Simulation summary

1. tetragonal PmBiO₂Br₂ (P4mm, No. 99): r²SCAN+rVV10 splitting of the top two valence bands 0.41 eV